Compound; Case; Method; Minimum H-W distance between adsorbate H and surface W [Å]
H adatom on a bare W(110) slab; adsorbate density 0.88 nm^-2; r2SCAN+rVV10; 1.92